Simulation summary

compound, space group, system, experimental value, functional, remark, result
SnGe2Si4, Imm2, "neutral Ge-on-Sn antisite (next to 2 Ge and 2 Si), 28-atom cell", -, r2SCAN, -, theoretical largest energy gap near the Fermi level 0.397 eV; theoretical energy gap between occupied and unoccupied states 0.397 eV
stibnite Sb2S3, Pnma, "Se substituting for S (3-fold site), 1 in 24", "undoped Sb2S3 (orthorhombic, Pnma): band gap 1.7 eV (300 K)", r2SCAN+D3(BJ), -, theoretical largest energy gap near the Fermi level 1.478 eV; theoretical energy gap between occupied and unoccupied states 1.478 eV
BeP2 (beryllium diphosphide), C2/c, "Mg_P (site 2 of 5), substituted fraction x = 1/32", -, HSE06, -, theoretical largest energy gap near the Fermi level 0.213 eV; theoretical energy gap between occupied and unoccupied states 0.213 eV; net spin magnetisation per cell 1 μ_B; max. atomic spin moment ms 0.068 μ_B
cinnabar-type mercury selenide, -, -, HgSe (F-43m): band gap 0.0 eV (zero-gap material), HSE06+D3(BJ), -, theoretical largest energy gap near the Fermi level 1.240 eV; theoretical energy gap between occupied and unoccupied states 1.240 eV
HgMg3Se4, Pmn21, -, -, HSE06, -, theoretical largest energy gap near the Fermi level 2.526 eV; theoretical energy gap between occupied and unoccupied states 2.526 eV
HgI2 (mercuric iodide), -, "Cd_Hg in a sheet, substituted fraction x = 1/8", -, HSEsol, -, theoretical largest energy gap near the Fermi level 3.029 eV; theoretical energy gap between occupied and unoccupied states 3.029 eV
Cd3Zn3SSe5, P1, "neutral Se vacancy (site 2 of 5), 24-atom cell", -, PBEsol, -, theoretical largest energy gap near the Fermi level 1.262 eV; theoretical energy gap between occupied and unoccupied states 1.262 eV
SnIn2ZnAs4, I-42m, -, -, r2SCANh, -, theoretical largest energy gap near the Fermi level 0.670 eV; theoretical energy gap between occupied and unoccupied states 0.670 eV
Sn2Sr3O7, Cmcm, "Si_Sn, 25% Si doping", -, HSE06, -, theoretical largest energy gap near the Fermi level 4.131 eV; theoretical energy gap between occupied and unoccupied states 4.131 eV
AlNaCs2F6, Fm-3m, "S_F, substituted fraction x = 1/24", -, PBE0-1/3, "doubtful: the run may have ended in a false, metastable or unconverged electronic or spin state", theoretical largest energy gap near the Fermi level 5.133 eV; theoretical energy gap between occupied and unoccupied states 0.000 eV
wurtz-stannite CdCu2SiS4, -, "As_Cu, substituted fraction x = 1/8", "undoped CdCu2SiS4 (wurtz-stannite, Pmn21): band gap 2.45 eV (300 K, indirect)", B3PW91, -, theoretical largest energy gap near the Fermi level 2.249 eV; theoretical energy gap between occupied and unoccupied states 2.249 eV
Zn4P6N12O, I-43m, "As_P, substituted fraction x = 1/12", -, HSE06, -, theoretical largest energy gap near the Fermi level 4.493 eV; theoretical energy gap between occupied and unoccupied states 4.493 eV
bridgmanite (magnesium metasilicate), Pnma, "Pb_Si, 25% Pb doping", "undoped MgSiO3 (enstatite, Pbca): band gap 8.8 eV (300 K, normal-incidence specular reflectance)", HSE06, -, theoretical largest energy gap near the Fermi level 3.690 eV; theoretical energy gap between occupied and unoccupied states 3.690 eV
zinc-blende BeSe, F-43m, -, "band gap 4.3 eV (adamantine, 300 K)", evGW0@r2SCAN, -, theoretical largest energy gap near the Fermi level 3.758 eV; theoretical energy gap between occupied and unoccupied states 3.758 eV
AlBN2, P-4m2, "V_N⁰ (next to 2 Al and 2 B), 32 atoms/cell", -, WC, doubtful, theoretical largest energy gap near the Fermi level 1.825 eV
Al3GaAs4, P3m1, "Zn_Al (site 2 of 3), substituted fraction x = 1/12", "undoped Ga0.25Al0.75As (alloy, F-43m): band gap 2.0 eV (300 K, indirect, Schottky barrier photoresponse)", HSE06, -, theoretical largest energy gap near the Fermi level 1.739 eV; theoretical energy gap between occupied and unoccupied states 0.000 eV